{"formula": "tetragonal LaIrSi3", "sg": "I4mm", "xc": "LDA", "remark": "doubtful: it includes the strain energy of another functional's geometry", "formation energy [eV/atom]": -0.9}